{"formula": "Cu3AsS4", "sg": "I-42m", "case": "at 6 GPa", "xc": "DFT (PBEsol)", "reflectance at 589 nm [%]": 31.58, "index of refraction n for 589 nm light": 3.369, "extinction coefficient at 589 nm": 0.780, "index of refraction n for 193 nm light": 2.285, "extinction coefficient at 193 nm": 1.540, "lab value": "Cu3AsS4 (enargite, Pmn21) at ambient pressure: refractive index = 3.12 (greatest principal value)"}
{"formula": "CdMoN2", "sg": "P63mc, #186", "case": "lattice fixed to that of ZnMoN2", "xc": "r2SCAN meta-GGA", "reflectance at 589 nm [%]": 40.57, "index of refraction n for 589 nm light": 4.024, "extinction coefficient at 589 nm": 1.359, "index of refraction n for 193 nm light": 2.602, "extinction coefficient at 193 nm": 1.972}
{"formula": "Ru3Co2Al5", "sg": "P2/m, #10", "xc": "r2SCAN meta-GGA", "reflectance at 589 nm [%]": 44.31, "index of refraction n for 589 nm light": 2.671, "index of refraction n for 193 nm light": 2.545, "extinction coefficient at 193 nm": 1.568}
{"formula": "Fe2Si", "sg": "P-62m, #189", "xc": "r2SCAN meta-GGA", "reflectance at 589 nm [%]": 59.55, "index of refraction n for 589 nm light": 3.086, "index of refraction n for 193 nm light": 2.049}
{"formula": "CrSn2O6", "sg": "P42/mnm, #136", "case": "uniaxially strained by -0.8% along [110]", "xc": "DFT (PBEsol)", "reflectance at 589 nm [%]": 19.79, "index of refraction n for 589 nm light": 2.494, "extinction coefficient at 589 nm": 0.479, "index of refraction n for 193 nm light": 1.864, "extinction coefficient at 193 nm": 1.306}
{"formula": "Zr6InSi", "sg": "P-6m2, #187", "xc": "r2SCAN meta-GGA", "reflectance at 589 nm [%]": 55.54, "index of refraction n for 589 nm light": 3.254, "extinction coefficient at 589 nm": 3.343, "index of refraction n for 193 nm light": 1.512, "extinction coefficient at 193 nm": 2.430}
{"formula": "Mn2CuGaN", "sg": "P4/mmm, #123", "xc": "r2SCAN meta-GGA", "remark": "not the ground state", "reflectance at 589 nm [%]": 51.89, "index of refraction n for 589 nm light": 2.803, "extinction coefficient at 589 nm": 2.974, "index of refraction n for 193 nm light": 1.481, "extinction coefficient at 193 nm": 1.913}
{"formula": "GaAlNSb", "sg": "P3m1, #156", "xc": "BEEF-vdW", "reflectance at 589 nm [%]": 20.52, "index of refraction n for 589 nm light": 2.442, "extinction coefficient at 589 nm": 0.666, "index of refraction n for 193 nm light": 1.335, "extinction coefficient at 193 nm": 2.460}
{"formula": "Ge2SiN4", "sg": "I-42d, #122", "case": "uniaxially strained by +1% along [001]", "xc": "G0W0+BSE", "reflectance at 589 nm [%]": 14.46, "index of refraction n for 589 nm light": 2.228}
{"formula": "Rh4CuAl5", "sg": "P4/mmm, #123", "xc": "r2SCAN meta-GGA", "reflectance at 589 nm [%]": 53.92, "index of refraction n for 589 nm light": 2.381, "extinction coefficient at 589 nm": 3.040, "index of refraction n for 193 nm light": 2.332, "extinction coefficient at 193 nm": 1.780}
{"formula": "Cd5Se4Te", "sg": "I4/mmm, #139", "xc": "TPSS", "reflectance at 589 nm [%]": 36.31, "index of refraction n for 589 nm light": 3.925, "extinction coefficient at 589 nm": 0.629, "extinction coefficient at 193 nm": 1.675}
{"formula": "Y2HfTaZn12", "sg": "P-6m2", "xc": "DFT (PBEsol)", "reflectance at 589 nm [%]": 53.64, "index of refraction n for 589 nm light": 2.824, "extinction coefficient at 589 nm": 3.121, "index of refraction n for 193 nm light": 1.227, "extinction coefficient at 193 nm": 2.546}
{"formula": "La2Cu2Au3", "sg": "C2/m", "xc": "DFT (PBEsol)", "reflectance at 589 nm [%]": 55.62, "index of refraction n for 589 nm light": 2.490, "extinction coefficient at 589 nm": 3.204, "index of refraction n for 193 nm light": 1.375, "extinction coefficient at 193 nm": 1.986}
{"formula": "Mg6Rh2Pt", "sg": "P-3m1", "case": "+2% biaxial strain in the (0001) plane, other dimensions held", "xc": "DFT (PBEsol)", "reflectance at 589 nm [%]": 54.44, "index of refraction n for 589 nm light": 2.489, "extinction coefficient at 589 nm": 3.111, "index of refraction n for 193 nm light": 0.971, "extinction coefficient at 193 nm": 1.493}
{"formula": "LiTiPtGa", "sg": "P4/nmm, #129", "xc": "r2SCAN meta-GGA", "reflectance at 589 nm [%]": 53.62, "index of refraction n for 589 nm light": 3.414, "extinction coefficient at 589 nm": 3.156, "index of refraction n for 193 nm light": 1.362, "extinction coefficient at 193 nm": 2.390}
{"formula": "RbCd4Bi3", "sg": "P4/mmm, #123", "xc": "TPSS", "reflectance at 589 nm [%]": 52.85, "index of refraction n for 589 nm light": 3.815, "extinction coefficient at 589 nm": 3.030, "index of refraction n for 193 nm light": 0.528, "extinction coefficient at 193 nm": 1.639}
{"formula": "Mg2SeS", "sg": "Pmc21, #26", "xc": "G0W0+BSE", "reflectance at 589 nm [%]": 14.61, "index of refraction n for 589 nm light": 2.238}
{"formula": "V4Mo3Rh", "sg": "P4/mmm, #123", "xc": "DFT (PBEsol)", "reflectance at 589 nm [%]": 63.96, "index of refraction n for 193 nm light": 0.782}
{"formula": "ZrNi2Sb2", "sg": "I4/mmm, #139", "xc": "r2SCAN meta-GGA", "reflectance at 589 nm [%]": 51.07, "index of refraction n for 589 nm light": 2.885, "extinction coefficient at 589 nm": 2.914, "index of refraction n for 193 nm light": 1.757, "extinction coefficient at 193 nm": 2.159}
{"formula": "CdZn3O4", "sg": "P-4m2, #115", "case": "-1.5% isotropic strain within the (001) plane", "xc": "DFT (PBEsol)", "reflectance at 589 nm [%]": 14.41, "index of refraction n for 589 nm light": 2.065, "extinction coefficient at 589 nm": 0.506, "index of refraction n for 193 nm light": 2.006, "extinction coefficient at 193 nm": 0.576}
{"formula": "InGaAl8As4Bi6", "sg": "Pm, #6", "case": "lattice fixed to that of InGaAl8As4Sb6", "xc": "DFT (PBEsol)", "reflectance at 589 nm [%]": 42.24, "index of refraction n for 589 nm light": 4.385, "extinction coefficient at 589 nm": 1.171, "index of refraction n for 193 nm light": 0.891, "extinction coefficient at 193 nm": 2.266}
{"formula": "Cs2HgF6", "sg": "Fm-3m, #225", "xc": "MS0", "reflectance at 589 nm [%]": 18.80, "index of refraction n for 589 nm light": 2.071, "extinction coefficient at 589 nm": 0.878, "index of refraction n for 193 nm light": 1.562, "extinction coefficient at 193 nm": 0.001}
{"formula": "BaSrCo4P8", "sg": "P4/mmm, #123", "case": "+1% isotropic strain within the (001) plane", "xc": "r2SCAN meta-GGA", "reflectance at 589 nm [%]": 45.12, "index of refraction n for 589 nm light": 3.088, "extinction coefficient at 589 nm": 2.407, "index of refraction n for 193 nm light": 2.035, "extinction coefficient at 193 nm": 1.714}
{"formula": "Hf2VIn", "sg": "P4/mmm, #123", "case": "-0.5% isotropic strain within the (001) plane", "xc": "DFT-LDA", "reflectance at 589 nm [%]": 55.42, "index of refraction n for 589 nm light": 4.556, "extinction coefficient at 589 nm": 3.164, "index of refraction n for 193 nm light": 1.116, "extinction coefficient at 193 nm": 2.035}
{"formula": "hexagonal SrNiO3", "sg": "P63/mmc", "case": "at 9 GPa", "xc": "GW (G0W0 from HSE06)", "reflectance at 589 nm [%]": 17.21, "index of refraction n for 589 nm light": 2.418, "extinction coefficient at 589 nm": 0.000, "index of refraction n for 193 nm light": 1.316, "extinction coefficient at 193 nm": 1.513}
{"formula": "V2MoPb", "sg": "Ama2", "xc": "SCAN", "reflectance at 589 nm [%]": 61.41, "index of refraction n for 589 nm light": 3.825, "extinction coefficient at 589 nm": 4.045, "index of refraction n for 193 nm light": 1.941, "extinction coefficient at 193 nm": 2.212}
{"formula": "PtSbS", "sg": "P213", "case": "at 4 GPa", "xc": "MS-PBEl", "reflectance at 589 nm [%]": 38.74, "index of refraction n for 589 nm light": 3.542, "extinction coefficient at 589 nm": 1.580, "index of refraction n for 193 nm light": 1.843, "extinction coefficient at 193 nm": 2.177}
{"formula": "V4AlGa", "sg": "Cmmm, #65", "xc": "DFT (PBEsol)", "reflectance at 589 nm [%]": 54.12, "index of refraction n for 589 nm light": 4.060, "index of refraction n for 193 nm light": 1.763, "extinction coefficient at 193 nm": 2.279}
{"formula": "Zr4HgC2Bi", "sg": "P-6m2", "xc": "DFT (PBEsol)", "reflectance at 589 nm [%]": 51.64, "index of refraction n for 589 nm light": 2.580, "extinction coefficient at 589 nm": 2.920, "index of refraction n for 193 nm light": 1.757, "extinction coefficient at 193 nm": 2.311}
{"formula": "RuRh3Co2", "sg": "P3m1, #156", "xc": "r2SCAN meta-GGA", "reflectance at 589 nm [%]": 76.76, "index of refraction n for 589 nm light": 2.545, "extinction coefficient at 589 nm": 5.588, "index of refraction n for 193 nm light": 0.837, "extinction coefficient at 193 nm": 2.064}
{"formula": "In2GaTe2S", "sg": "P4mm, #99", "case": "1 GPa", "xc": "r²SCAN+D3(BJ)", "reflectance at 589 nm [%]": 32.66, "index of refraction n for 589 nm light": 2.742, "extinction coefficient at 589 nm": 1.512, "index of refraction n for 193 nm light": 1.224, "extinction coefficient at 193 nm": 2.140}
{"formula": "Ca2IrO4", "sg": "Cmce, #64", "case": "8 GPa", "xc": "r2SCAN meta-GGA", "remark": "doubtful: two programs disagree under PBEsol", "reflectance at 589 nm [%]": 14.12, "index of refraction n for 589 nm light": 2.204}